Computed values

TASK run on interstitial Si near the interface of SiO2 on Si(001) (model 3), 4.2 Å into amorphous SiO2 from interface 1, bonded to 4 O at charge +2 and to 3 O + 1 Si at charge 0 (remark: one site in one model; the defect moves or rebonds away from this site; the same calculation in HSE06 missed its lab check) finished: effective correlation energy U (charge +1) = 1.57 eV
HISS run on extra O atom at an interstitial site near the amorphous HfO2/amorphous InGa3Zn2O8 interface, position 0.0 Å into a-HfO2 from interface 2, 2 O nearest neighbours at charge +2, 2 Hf + 1 In + 1 Zn nearest neighbours at charge -2 (remark: one site in one model; includes a wider rearrangement of the stack; the defect moves or rebonds away from this site; not converged with the cell's size; its depth differs with its charge; the same calculation in HSE06 missed its lab check) finished: effective correlation energy U (charge 0) = 0.95 eV
r²SCAN run on V_Si near the interface of Al2O3 on the 4H polytype of SiC, (0001) face, Si-face (0001) 4H-SiC/Al2O3 interface 1, 0.8 Å into the 4H-SiC, 3C+1O coordination (remark: one site in one model; the defect moves or rebonds away from this site; includes a wider rearrangement of the stack; not converged with the cell's size; the same calculation in HSE06 missed its lab check) finished: effective correlation energy U (charge -3) = 0.70 eV
HISS run on N_O near the a-HfO2/a-In3GaZn2O8 interface, a-HfO2 side, 0.5 Å from interface 1, local coordination 2 Hf + 1 In + 1 Zn (remark: one site in one model; includes a wider rearrangement of the stack; not converged with the cell's size; the same calculation in HSE06 missed its lab check) finished: effective correlation energy U (charge +4) = 1.56 eV, effective correlation energy U (charge +3) = -1.67 eV, effective correlation energy U (charge +2) = 0.44 eV, effective correlation energy U (charge +1) = 0.52 eV
HSE run on interstitial nitrogen near the interface of SiO2 on Si3N4, on the amorphous SiO2 side of interface 2 at 1.1 Å, 1 N + 1 Si neighbours in the +1 state and 3 Si in the -3 state (remark: one site in one model; its depth differs with its charge; this method missed its lab check) finished: effective correlation energy U (charge 0) = -0.27 eV
r²SCAN run on near-interface Si vacancy at nitrided SiO2 on the polar faces of 4H-SiC, 6.4 Å into the 4H-SiC from interface 2, the C face, (000-1), of 4H-SiC against nitrided SiO2, at a site bonded to 4 C (remark: one site in one model; the defect moves or rebonds away from this site; the same calculation in HSE06 missed its lab check) finished: effective correlation energy U (charge +1) = 0.70 eV, effective correlation energy U (charge 0) = -0.48 eV, effective correlation energy U (charge -1) = 0.79 eV
TASK run on O vacancy near the interfaces of ZrO2 over SiO2 on Si(001), a-SiO2, 2.7 Å from interface 3, the 2nd SiO2/ZrO2 interface, 1 Si + 1 Zr nearest neighbours (remark: one site in one model; includes a wider rearrangement of the stack; the same calculation in HSE06 missed its lab check) finished: effective correlation energy U (charge +1) = 0.13 eV
r²SCAN run on interstitial H near the interface of Si2N2O on Si(001), 1.3 Å into the Si from interface 2, bonded to 2 Si at charge +1, bonded to 1 Si at charge -1 (remark: one site in one model; the same calculation in HSE06 missed its lab check) finished: effective correlation energy U (charge 0) = 0.11 eV